## potassium tetrafluorobromate (KBrF4) (space group I4/mcm, no. 140), face: (0 0 1)
a learned potential, on slabs that it relaxed and DFT didn't results
mean surface energy of the equilibrium shape, from slabs that a learned potential relaxed and DFT didn't: 0.23 J/m²
share of the equilibrium shape on its main form of face, from slabs that a learned potential relaxed and DFT didn't: 63 %
flatness of the equilibrium shape, from slabs that a learned potential relaxed and DFT didn't: 1
elongation of the equilibrium shape, from slabs that a learned potential relaxed and DFT didn't: 1.291
sphericity of the equilibrium shape, from slabs that a learned potential relaxed and DFT didn't: 0.89
share of the equilibrium shape on {001}, from slabs that a learned potential relaxed and DFT didn't: 0.00 %